Calculated properties

* PtIn2 (Fm-3m), -1.2% biaxial strain in the (111) plane: HSE06 calculated E_g 0.00 eV
* Sc4GeO8 (C2/m): DD-RSH-CAM calculated E_g 6.75 eV
* CdMg3S4 (Pmm2): HSE06 calculated E_g 3.64 eV
* KMg4Sb3 (R-3m): HSE06 calculated E_g 1.19 eV
* Sn2Ge4SiC (Fmm2), +2.4% uniaxial strain along [001], other dimensions held: HSE06 calculated E_g 0.00 eV
* Ta3Nb2 (R-3m), on the lattice of Ta3Mo2: HSE06 calculated E_g 0.00 eV
* Mg2PAs3 (Cmc2_1): N12 calculated E_g 0.69 eV
* Cu5In (P2/m): HSE06 calculated E_g 0.00 eV